First-principles data

Within r2SCAN+rVV10, the (100) surface of TlGeTe2 (P21/c) is found to have a surface energy of 0.2 J/m2.
YScMg2B2 (P-4m2) was studied in r2SCAN meta-GGA, where its volume equals 18 Å³/atom.
Lu₂SnO (#129) was studied in r2SCAN+rVV10, where its bulk modulus equals 96 GPa.
Ag₂Bi₄O₆(CO₃) (#42) was studied in HSE06 hybrid DFT, where its computed least direct gap equals 2.21 eV.
A (311) slab of Cd₆InSb₄I₃ (#225) was studied in r2SCAN+rVV10, where its surface energy equals 0.2 J/m2.
Within Boltzmann equation in PET-MAD, on a structure that the potential relaxed and DFT didn't, Be₅Se₄S (#160) (temperature: 300) is found to have a share of the lattice thermal conductivity that is tunnelling between modes at 300 K by the Boltzmann equation in a learned potential of 0.40 %, a share of the heat-carrying phonons' scattering that is by four-phonon collisions at 300 K by the Boltzmann equation in a learned potential of 6.1 %, a free path beyond which half of the heat is carried at 300 K by the Boltzmann equation in a learned potential of 136.9 nm, a lattice thermal conductivity along a at 300 K by the Boltzmann equation in a learned potential of 77.59 W/(m K), a lattice thermal conductivity along b at 300 K by the Boltzmann equation in a learned potential of 77.59 W/(m K) and a lattice thermal conductivity along c at 300 K by the Boltzmann equation in a learned potential of 43.21 W/(m K).
Within r2SCAN meta-GGA, NiAlGe (#216) is found to have a rise of the highest Raman-active line for 1% of linear compression of 17.1 cm⁻¹.
Pd₄CuH₂ (#87) was studied in r2SCAN meta-GGA, where its computed band gap equals 0.0 eV.